DFT results

Calculations on TlSbS2 (Cm) with r²SCAN+rVV10 yield a density of 6.36 g/cm³ and a cohesive energy of 3.20 eV/atom. In experiments on TlSbS2 (weissbergite, P-1), the density is 5.79 g/cm³.
Calculations on Hf2CoGa8 (P4/mmm) with r2SCAN meta-GGA yield a density of 9.15 g/cm³, an energy above competing phases of 11 meV/atom, a cohesive energy of 4.01 eV/atom and a states at Fermi level of 0.36 per eV per atom.
With r2SCAN meta-GGA, we obtain for Pd2ScSi2 (I4/mmm) a density of 6.52 g/cm³, an energy above competing phases of -4 meV/atom, a cohesive energy of 5.16 eV/atom and a states at Fermi level of 0.51 per eV per atom.
With r²SCAN+U, we obtain for ilmenite-type MnZnO3 a density of 5.72 g/cm³ and an energy above competing phases of 8 meV/atom.